DFT results

Formula & Symmetry & Theory & Result \\
\hline
CuAu-ordered GaSb$_{0.5}$As$_{0.5}$ & P$\bar{4}$m2, tetragonal & r²SCAN+rVV10 & net magnetic moment 0.00 μB per atom \\
magnesium iron rhodium sulfide (Mg$_{2}$FeRh$_{3}$S$_{8}$) & R3m, rhombohedral & r²SCAN & largest atomic moment 3.49 μB; magnetisation 0.00 T; lead of parallel spins over the best other order -15.5 meV per magnetic atom \\